Computed values

BaO3Ti [I4/m], -1% equibiaxial strain in (001) by AM05 (remark: doubtful) → effective mass of electrons 2.23 mₑ; vs experimental value: unstrained BaO3Ti (P4mm): electron mass = 6.5 m_e